Computed values

LDA gives 4H-germanium (P63/mmc, no. 194) a lowest optical phonon at the zone centre (negative if imaginary) of 47.79 cm⁻¹.

rigid-ion Morse (force field) predicts that Sr3ZrTi2O9 (P4/mmm, no. 123) has a lowest optical phonon at the zone centre (negative if imaginary) of 87.74 cm⁻¹.

LDA gives Sn3SSeTe (P3m1) a lowest optical phonon at the zone centre (negative if imaginary) of 51.46 cm⁻¹.

PBEsol predicts that Cs2NaBr3 (P-3m1, no. 164) has a lowest optical phonon at the zone centre (negative if imaginary) of 38.84 cm⁻¹ and a mean electronic relative permittivity of 2.802.

PET-MAD-S 1.6 (machine-learned potential) gives Pd2CuIn (P-6m2, no. 187) a lowest optical phonon at the zone centre (negative if imaginary) of 133.3 cm⁻¹.

SevenNet-l3i5+D3(BJ) (machine-learned potential) gives Al5P2As3 (R3m, no. 160) a lowest optical phonon at the zone centre (negative if imaginary) of 50.69 cm⁻¹.

PBE gives Pb4S2SeTe (P2/m) a lowest optical phonon at the zone centre (negative if imaginary) of -27.53 cm⁻¹.

LDA predicts that a sheet of cadmium chloride (CdCl2) (+3% uniaxial strain in its plane, at right angles to a shortest lattice vector, other dimensions held) has a lowest optical phonon at the zone centre (negative if imaginary) of 129.0 cm⁻¹.

MACE-MPA-0 (machine-learned potential) gives TiV2NbO8 (C2/m, no. 12) a lowest optical phonon at the zone centre (negative if imaginary) of -353.9 cm⁻¹.

MEAM (force field) predicts that CoAl3 (P4/mmm, no. 123) (+1.6% biaxial strain in the (001) plane) has a lowest optical phonon at the zone centre (negative if imaginary) of 127.1 cm⁻¹.

MACE-MPA-0 (machine-learned potential) predicts that GeSiN2O (Cc) has a lowest optical phonon at the zone centre (negative if imaginary) of 156.0 cm⁻¹.

PBE gives AlBN2 (Cm, no. 8) (+1% biaxial strain in the (001) plane) a lowest optical phonon at the zone centre (negative if imaginary) of 111.9 cm⁻¹, a mean electronic relative permittivity of 5.130 and a long-wavelength refractive index (mean over directions) of 2.265.

r2SCAN gives Cu2ScGaO4 (P-3m1, no. 164) a lowest optical phonon at the zone centre (negative if imaginary) of 52.60 cm⁻¹.

MACE-MPA-0 (machine-learned potential) predicts that Sc2O2Te (I4/mmm, no. 139) has a lowest optical phonon at the zone centre (negative if imaginary) of 47.57 cm⁻¹.

PBE predicts that TaNbRu2 (P4/mmm, no. 123) has a lowest optical phonon at the zone centre (negative if imaginary) of 103.5 cm⁻¹.

PBE predicts that rutile tin dioxide has a lowest optical phonon at the zone centre (negative if imaginary) of 88.13 cm⁻¹.